Ga2Al4As2PSb3 (Pm)
functional: PW91
effective mass of electrons: 0.09 m₀